DFT results

RPBE gives a thin (10-10)-oriented layer of Al (around 7 angstroms thick, outermost aluminum swapped out for ruthenium) a work function of 4.08 eV.

DFT-PBEsol gives a sheet of NbSSe (P-3m1) (2 layers) a work function of 5.75 eV.

DFT (LDA) predicts that a two-dimensional structure of CrPSe4 (C2/m) (2L) has a work function of 5.26 eV.

DFT-PBEsol predicts that a neutral As vacancy in a sheet of GeAsSe (24-atom cell) (remark: doubtful) has a work function of 4.63 eV.

BLYP predicts that a neutral Sb_Te center (site 2 of 6) in a sheet of BiSb3Te6 (simulation box of 20 atoms) (remark: doubtful) has a work function of 4.73 eV.

DFT-PBEsol predicts that the (10-10) HgS surface (P63mc) (10.8-Å-thick slab) has a work function of 5.07 eV.

DFT (r2SCAN) gives the (0001) hcp Ir surface (P63/mmc) (20.0-Å-thick slab) a work function of 5.64 eV. As measured, Ir (Fm-3m) has a work function of 5.3 eV (polycrystal, Richardson value with fitted prefactor, thermionic emission).

DFT (r2SCAN) gives the (10-11) surface of Cu2Al3 (P-3m1) (8.8 Å film) a work function of 4.26 eV.

PBE+D3(BJ) gives a two-dimensional structure of NiPS3 (C2/m) (2L) (remark: not the ground state) a work function of 5.23 eV.

rev-vdW-DF2 predicts that a two-dimensional structure of HfSnS2Se2 (Pm) (3L) (remark: doubtful) has a work function of 6.10 eV.

DFT-PBE gives the (0001) surface of trigonal Te (P3121) (17.9 Å film) a work function of 4.98 eV. In the lab, Te (P3121) shows a work function of 4.73 eV (approximate, photoelectric threshold).

DFT-PBEsol predicts that the (11-20) SrAlSi surface (P-6m2) (6.4-Å-thick slab) (remark: doubtful) has a work function of 3.66 eV.

DFT-PBE gives the (11-20) FePd surface (P-6m2) (5.4-Å-thick slab) a work function of 4.35 eV.

DFT-PBE gives the (010) HfTiNbN3 surface (Imm2) (8.7-Å-thick slab) a work function of 2.58 eV.

PBE+D3(BJ) predicts that a sheet of AuSbS2 (P4mm) (1 layer) (remark: doubtful) has a work function of 4.99 eV.

DFT-PBE predicts that the (010) SrCaPt2Cd surface (Imm2) (5.8-Å-thick slab) has a work function of 3.40 eV.

DFT (LDA) gives the (001) Cu2As surface (P4/nmm) (11.9-Å-thick slab) a work function of 5.13 eV.

DFT-PBE gives the (110) Hf2TiN3 surface (I4/mmm) (8.9-Å-thick slab) a work function of 2.25 eV.

DFT-PBEsol gives a sheet of Ta2ZnSe5 a work function of 5.00 eV.

DFT (LDA) gives the (001) orthorhombic MnP surface (5.9-Å-thick slab) a work function of 5.16 eV.

DFT-PBE gives the (100) SrPd2As2 surface (P4/nmm) (6.7-Å-thick slab) a work function of 4.00 eV.

LAK predicts that a Sn_Bi center in a sheet of MnBi2Te4 (Sn doping level: 12.5%) (remark: doubtful) has a work function of 4.89 eV.

DFT-PBEsol predicts that a thin (110)-oriented layer of ordered Hg0.5Mg0.5S (~11 Å thick ({100} of the parent cubic lattice)) has a work function of 4.92 eV.

DFT-PBE predicts that a P_Te center in a sheet of CuTe (P doping level: 25%) (remark: doubtful) has a work function of 4.63 eV.

DFT (r2SCAN) predicts that the (110) Au5Ag surface (C2/m) (8.2-Å-thick slab) has a work function of 4.81 eV.

hybrid DFT (HSE06) gives the (110) B1 InN surface (11.5-Å-thick slab) a work function of 4.73 eV.

DFT-PBE gives a thin (110)-oriented layer of ordered Zn0.5Cd0.5O (film thickness ~9 Å, {100}-oriented with respect to the parent cubic axes, Sr in place of the outermost Cd) a work function of 2.49 eV.

DFT-PBE predicts that a thin (001)-oriented layer of NiGe (around 9 angstroms thick, outermost germanium swapped out for silicon) has a work function of 4.41 eV.

rSCAN predicts that a two-dimensional structure of Zn3Si2GeS9 (remark: doubtful) has a work function of 6.93 eV.

DFT-PBEsol gives the (110) VTaC2 surface (P4/mmm) (8.7-Å-thick slab) a work function of 4.01 eV.

RPBE gives the (001) β-Co surface (3.5-Å-thick slab) a work function of 3.19 eV. Experimentally, Co (fcc, Fm-3m) has a work function of 5 eV.

DFT (LDA) predicts that a thin (100)-oriented layer of NbAsP (thickness t ≈ 8 Å (ordered-cell indices), Si substitution at the outermost As sites) has a work function of 4.08 eV.